DFT results

- SnInAu (Ima2, orthorhombic): DFT (PBEsol) B_0 76 GPa